DFT results

According to RPA@PBEsol, CoVAl in I4mm (remark: doubtful: it includes the strain energy of another functional's geometry) has a formation energy of -0.3 eV/atom.
At the DFT-LDA level, Pd2Se in P63/mmc (remark: doubtful: it includes the strain energy of another functional's geometry) shows a formation energy of -0.1 eV/atom.
At the BLYP level, IrRh3Al12 in Imm2 (applied [100]–[001] shear of +3.6%) shows a density of states within about 0.4 eV of the Fermi level of 0.208 states/eV per atom.
At the rev-vdW-DF2 level, Ga5Al3Se5S3 in P3m1 (at 6 gigapascals) shows a volume of 21 Å³/atom.